Calculated properties

hexagonal GaSiTe (0001) surface (P63mc) by r2SCAN+D4 → surface energy γ 0.11 J/m2
tetragonal Ag2AlBSe4 (110) surface (I-4) by the study of adsorption in HSE06+D4 (starting from r2SCAN's structures) → adsorption energy E_ads of CO calculated using HSE06 with the D4 dispersion correction -1.37 eV
tetragonal Cs2NaGdH4F2 (I4/mmm) by r2SCAN+rVV10 → compression modulus 25 GPa
monoclinic Hf3TiN (C2/m) by r2SCAN → elongation of the equilibrium crystal shape 1.1, flatness of the minimum-surface-energy crystal shape 1.04, relative area of the most exposed facet family in the Wulff construction 23 %, weighted surface energy of the Wulff shape 1.99 J/m2, formation energy E_f of 5 nm NPs -0.502 eV per atom, equilibrium crystal shape (ECS) sphericity Ψ 0.94
cubic Cu24Al7Te (Pm-3m) by r2SCAN → magnetization M 0.00 μ_B/atom
PbMg11Te12 (P3m1) by r2SCAN → volume per atom 34.8 Å3/atom
Y3Al (Pm-3m) by PBEsol → magnetization M 0.00 μ_B/atom
monoclinic ordered Cs1.5Na0.5PtTe3 (C2/m) by r2SCAN+rVV10 → E_form -0.70 eV per atom
orthorhombic ZnGa5HfN7 (111) surface (C222) by r2SCAN (remark: may be polar) → surface energy γ 2.07 J/m2
cubic Zn4Be3Si3O12 (P-43n) by HSE06 → calculated E_gap 4.55 eV
Pd2Pt3Al2 (Ibam), (141) surface by r2SCAN → work function 4.94 eV
orthorhombic RbGdZnSe3 (Cmcm) by r2SCAN+rVV10 → shear modulus μ 16 GPa, Young's modulus E 41 GPa